First-principles data

1. cubic DySe (Fm$\bar{3}$m): DFT-PBE mass density 8.41 g/cm^3, signed distance to the hull of all other phases (positive above) -129 meV/atom, DOS at E$_{F}$ 0.50 per eV per atom
2. monoclinic Ce$_{2}$Ti$_{3}$Ge$_{4}$ (P2$_{1}$/c): DFT-PBE formation energy -0.73 eV/atom
3. tetragonal Ti$_{2}$Cu$_{2}$In (P4/mbm): DFT-r2SCAN K$_{0}$ 128 GPa
4. monoclinic Na$_{3}$SrNbO$_{5}$ (C2/m): r2SCAN+rVV10 formation energy -2.54 eV/atom
5. orthorhombic Mn$_{6}$FeIr$_{3}$ (Cmmm): DFT-r2SCAN computed band gap 0.00 eV
6. Rb2FeF6 (I4/mmm): r2SCAN+U formation energy -2.66 eV/atom
7. cubic KRuP (P2$_{1}$3): r2SCAN+rVV10 mass density 4.39 g/cm^3, atomization energy per atom 3.85 eV/atom, DOS at E$_{F}$ 0.577 per eV per atom
8. I-AuBr (I41/amd): r2SCAN+rVV10 mass density 8.34 g/cm^3, signed distance to the hull of all other phases (positive above) 34 meV/atom, atomization energy per atom 2.73 eV/atom [measured: AuBr (phase not stated): cohesive energy = 494 kJ/mol, or 2.56 eV per atom (heats of formation); AuBr (tetragonal): density = 8.2 g/cm³ (298 K)]
9. trigonal SrSO$_{4}$·H$_{2}$O (P3$_{2}$): DD-r2SCANH with spin-orbit coupling DD-r2SCANH minimum direct gap minus fundamental gap 0.02 eV
10. orthorhombic NpSeS (Cmcm): DFT-r2SCAN mass density 8.02 g/cm^3, atomization energy per atom 5.09 eV/atom, DOS at E$_{F}$ 0.692 per eV per atom
11. orthorhombic HfPtCu (Cmcm): DFT-r2SCAN mass density 14.72 g/cm^3, signed distance to the hull of all other phases (positive above) -2 meV/atom, atomization energy per atom 6.14 eV/atom, DOS at E$_{F}$ 0.36 per eV per atom
12. triclinic LaMn$_{6}$GeO$_{12}$ (P$\bar{1}$): DFT-r2SCAN V/N 10.4 Å^3/atom
13. triclinic Pb$_{3}$C$_{12}$ClF$_{5}$ (P1): DFT-r2SCAN magnetic moment 0.00 μB/atom
14. rhombohedral CoFe$_{2}$RuO$_{6}$ (R3): r2SCAN+U mass density 5.90 g/cm^3, signed distance to the hull of all other phases (positive above) 60 meV/atom
15. hexagonal Ta$_{4}$V$_{8}$H$_{5}$ (P$\bar{6}$m2): DFT-r2SCAN formation energy -0.15 eV/atom
16. cubic TaMnSb (F$\bar{4}$3m): DFT-r2SCAN mass density 10.79 g/cm^3, signed distance to the hull of all other phases (positive above) 156 meV/atom, atomization energy per atom 4.62 eV/atom, DOS at E$_{F}$ 0.31 per eV per atom